Computed values

1. BeP2 [Pna21]: HSEsol atomic volume 16.0 Å^3/atom
2. EuAu$_2$In [Cmcm]: PBE atomic volume 24.1 Å^3/atom